Calculated properties

## Ti10PdSb5 [No. 5], neutral Ti_{Sb} (next to 10 Ti), 32-atom host supercell, chemical potentials taken from the elemental phases
r2SCAN+D3(BJ)-ATM results
defect formation enthalpy ΔHf: 2.29 eV

## Ca3ZnAl3Sn2 [No. 157], neutral Vac_{Al}, 27-atom host supercell, chemical potentials taken from the elemental phases
HSE06 results
remark: doubtful: it includes the strain energy of another functional's geometry
defect formation enthalpy ΔHf: 0.82 eV

## FePt3 [No. 194], neutral H_{i}, Pt-rich environment, 24 atoms per supercell
PBEsol results
defect formation enthalpy ΔHf: 0.39 eV

## Sc5In3N8 [No. 47], neutral Vac_{In} (site 3 of 3), 32-atom host supercell, chemical potentials taken from the elemental phases
N12 results
remark: doubtful: it includes the strain energy of another functional's geometry
defect formation enthalpy ΔHf: 4.26 eV